First-principles data

1. As4CsNi4Y [C2/m, monoclinic]: DFT-PBEsol mean distance from the Y site to its 8 nearest neighbours 2.987 Å
2. M'-YTaO4 [P2/c]: DFT-PBE mean distance from the Y site to its 8 nearest neighbours 2.395 Å